First-principles data

crystal & space group & system & method & DOS within ~0.2 eV of EF [states/eV per atom] \\
\hline
Y2Pt2Bi & P4/mbm, no. 127 & (100) slab, 11.8 Å thick film & BEEF-vdW & 0.448 \\